First-principles data

r²SCAN+U gives F4 Mg1 Mn1 [P2$_1$/c, monoclinic] a total magnetic moment per atom of 0.00 μB per atom.
HSE06 hybrid DFT gives H3 Na2 Pd1 [Fmm2, orthorhombic] a total magnetic moment per atom of 0.00 μB per atom.
r2SCAN meta-GGA gives Ba2 Cr1 O6 W1 [Fm-3m, cubic] a total magnetic moment per atom of 0.20 μB per atom.
r²SCAN+rVV10 predicts that Cd1 Fr2 Po4 Th1 [C2, monoclinic] has a total magnetic moment per atom of 0.00 μB per atom.